Calculated properties

## Fe_2 cluster supported on a WS$_2$ monolayer, before reaction with the surface
r²SCAN+rVV10 results
remark: this method missed its lab check; rests on an intact structure that is metastable against reacting with the surface
heaped or upright form energy, taken relative to the flat-lying form: 0.15 eV

## monoclinic HfO2 (space group P21/c), Sc on Hf's site next to interstitial Li, in its lowest form at each charge
HSE results
remark: not checked against measurements
formation energy change ΔE$_{form}$ of the defect in charge state 0 for a -1.5% hydrostatic change in cell volume: 38 meV
formation energy change ΔE$_{form}$ of the defect in charge state 0 for a +1.5% hydrostatic change in cell volume: -36 meV
E$_{form}$(ε$_{biax}$ = -2%) − E$_{form}$(ε$_{biax}$ = 0), (001) plane, q = 0: 81 meV
E$_{form}$(ε$_{biax}$ = +2%) − E$_{form}$(ε$_{biax}$ = 0), (001) plane, q = 0: -78 meV
change in defect formation energy at -1% strain under uniaxial stress along [100], charge state 0: 36 meV
change in defect formation energy at +1% strain under uniaxial stress along [100], charge state 0: -36 meV

## amorphous indium gallium oxide with an atomic In:Ga ratio of 2:1, O atom (of a hydroxyl; neighbours Ga at 2.18 Å (which has 6 O), In at 2.22 Å (5 O), In at 2.45 Å (6 O); H at 0.967 Å; 0.97 Å from the defect) at an O vacancy holding two H (charge +2; as one H on metal and a hydroxyl; the missing O was bonded to 2 In and 1 Ga; nearest metals Ga at 1.9 Å, In at 2.2 Å, In at 2.2 Å, In at 3.4 Å and In at 3.7 Å)
r²SCAN results
remark: such values missed their lab check; a learned potential made the glass
¹⁷O quadrupolar coupling constant C_Q: -6.54 MHz
η$_Q$: 0.49

## germanium, nearest-neighbor In$_\text{Ge}$–V$_\text{Ge}$ pair, net spin moment: 1 μB for charge 0, 0 μB for charge -1
HSE06 + one-dimensional multiphonon theory results
remark: it has rearranged away from the named sites; a lower electronic state was found; the spin is unsure; depends on the cell's size; from an extrapolated curve; other routes probably dominate; such values missed their lab check badly, and real capture can be far faster
hole capture cross section by direct multiphonon emission at 300 K for the defect in charge state -1: 2e-15 cm²
hole capture cross section by direct multiphonon emission at 150 K for the defect in charge state -1: 7.7e-16 cm²
hole capture cross section by direct multiphonon emission at 450 K for the defect in charge state -1: 3.8e-15 cm²
direct multiphonon hole capture coefficient at 300 K for the defect in charge state -1: 3.8e-08 cm³/s
apparent activation energy E$_σ$ for hole capture at charge -1, from the cross-section near 300 K: 0.04 eV

## clean p(2×2)-reconstructed Si(100) surface with asymmetric dimers, band of the bend of CH bonded to two C and Hf (the 2nd highest in wavenumber of 6 such; one mode per cell) at the reacting site after the step HfCp(NMe2)3 → Hf(C5H5)(NMe2)2* + NMe2*, 1.2 nm² per periodic cell
GGA-PBEsol results
remark: the product may have lower forms
ω$_{harm}$: 1231 cm⁻¹

## Sn-for-W substitution at the (211) twin boundary in C11b WSi$_2$, area per solute atom of 0.85 nm²
GGA-PBEsol results
remark: not checked against measurements
Rice-Wang change in work of separation per solute atom, solute at its most stable site on either fracture surface (negative if embrittling): -3.57 eV

## reaction Cu(P(CH3)3)(Cp)* → Cu(cyclo[CCHCHCHCH])(P(CH3)3)* + H* on Al/Cu-terminated θ-CuAl2(101)
optB88-vdW//rev-vdW-DF2 results
remark: this method puts whole depositions too far uphill; a bond is so stretched that an adsorbate may be little more than its pieces
surface reaction energy ΔE, each adsorbate in its own cell: -0.07 eV

## (2×2)-O/Ru(0001) (0.25 ML, hcp hollow), C atom (bonded to 2 H, N and C; one of 2 alike) of intact adsorbed HNEt2, adsorbate coverage of 0.99 per nm²
RPBE ΔSCF on r²SCAN+rVV10 geometries results
remark: not checked against measurements
core-level C 1s binding-energy shift (relative to C bonded to 2 H, N and C in gaseous HNEt2, after adding the adsorbate-free surface's work function): -0.70 eV